Calculated properties

Task: estimate the r²SCAN+rVV10 result for Cr1 K1 Te2 (R-3m, No. 166).
Answer: crystallographic density D$_x$ 4.95 g/cm^3, formation energy ΔE$_{cp}$ relative to the most competing phases -44 meV atom⁻¹ and E$_{coh}$ 3.23 eV/atom

Task: estimate the PBEsol result for K4PbO3 (P-1).
Answer: crystallographic density D$_x$ 3.79 g/cm^3

Task: estimate the r2SCAN result for HfMn2 (R-3m).
Answer: crystallographic density D$_x$ 10.26 g/cm^3, formation energy ΔE$_{cp}$ relative to the most competing phases 40 meV atom⁻¹, E$_{coh}$ 4.42 eV/atom and D(E$_F$) 0.63 per eV per atom

In the lab, MoN (phase not stated) shows a density of 9180 kg/m³, or 9.18 g/cm³.
Task: estimate the r2SCAN result for molybdenum mononitride (P2$_1$/c, No. 14).
Answer: crystallographic density D$_x$ 9.05 g/cm^3, E$_{coh}$ 5.73 eV/atom and D(E$_F$) 0.32 per eV per atom

Q: What does r²SCAN+U give for Co1 Mn1 O5 Sr2 (Ima2, No. 46)?
A: The crystallographic density D$_x$ is 5.14 g/cm^3 and the formation energy ΔE$_{cp}$ relative to the most competing phases is 51 meV atom⁻¹.

Q: What does r2SCAN give for Ba2 Ni1 O6 Tc1 (P6$_3$mc, No. 186)?
A: The crystallographic density D$_x$ is 6.51 g/cm^3, the formation energy ΔE$_{cp}$ relative to the most competing phases is -11 meV atom⁻¹ and the E$_{coh}$ is 5.42 eV/atom.

Q: What does r2SCAN give for Al3 Ba3 Ga2 Zn1 (P-62m, No. 189)?
A: The crystallographic density D$_x$ is 4.28 g/cm^3 and the E$_{coh}$ is 3.03 eV/atom.

Task: estimate the r²SCAN+D4 result for Au3 Bi1 S3 (R3c, No. 161).
Answer: crystallographic density D$_x$ 9.35 g/cm^3 and formation energy ΔE$_{cp}$ relative to the most competing phases 11 meV atom⁻¹

Task: estimate the r²SCAN+U result for Co1 Cr1 F6 Li1 (Cmmm, No. 65).
Answer: crystallographic density D$_x$ 3.91 g/cm^3 and formation energy ΔE$_{cp}$ relative to the most competing phases 15 meV atom⁻¹

Q: What does r²SCAN+rVV10 give for Cu1 Hg1 Se1 Te1 Tl1 (Pnma, No. 62)?
A: The crystallographic density D$_x$ is 8.44 g/cm^3, the formation energy ΔE$_{cp}$ relative to the most competing phases is 73 meV atom⁻¹ and the E$_{coh}$ is 2.68 eV/atom.

Q: What does r²SCAN+rVV10 give for Cs2TeI4 (P4/mmm)?
A: The crystallographic density D$_x$ is 4.19 g/cm^3, the formation energy ΔE$_{cp}$ relative to the most competing phases is 53 meV atom⁻¹ and the E$_{coh}$ is 2.49 eV/atom.

Task: estimate the vdW-DF-cx result for TlRhSnBr6 (P3).
Answer: crystallographic density D$_x$ 5.78 g/cm^3 and formation energy ΔE$_{cp}$ relative to the most competing phases 32 meV atom⁻¹

Task: estimate the PBE result for Hf4 Ir2 Os3 Sb4 (P-42m, No. 111) (nonmagnetic calculation).
Answer: crystallographic density D$_x$ 13.75 g/cm^3 and E$_{coh}$ 6.34 eV/atom

When Si (Fd-3m) is measured, the cohesive energy is 4.63 eV per atom (0 K). When Si (cubic, Fd-3m) is measured, the density is 2.33 g/cm³ (298 K).
Q: What does PBE give for elemental silicon (Ibam, No. 72)?
A: The crystallographic density D$_x$ is 2.55 g/cm^3, the formation energy ΔE$_{cp}$ relative to the most competing phases is 203 meV atom⁻¹, the E$_{coh}$ is 4.36 eV/atom and the D(E$_F$) is 0.02 per eV per atom.

Q: What does r²SCAN+rVV10 give for Rb3Cr5O10 (Cm)?
A: The crystallographic density D$_x$ is 4.63 g/cm^3, the formation energy ΔE$_{cp}$ relative to the most competing phases is 21 meV atom⁻¹, the E$_{coh}$ is 5.04 eV/atom and the D(E$_F$) is 0.35 per eV per atom.

Task: estimate the r²SCAN+rVV10 result for Mg3SbN (Pm-3m).
Answer: crystallographic density D$_x$ 4.26 g/cm^3, formation energy ΔE$_{cp}$ relative to the most competing phases -57 meV atom⁻¹ and E$_{coh}$ 3.39 eV/atom